Computed values

tetragonal Li2CaSiO4 (lithium calcium silicate) (space group I-42m) | r2SCAN+rVV10 | calculated E_g 6.21 eV